Computed values

Q: What does DFT (PBEsol) give for Si₂WZr₂ (space group No. 127)?
A: The cell volume per atom is 16.7 Å^3/atom.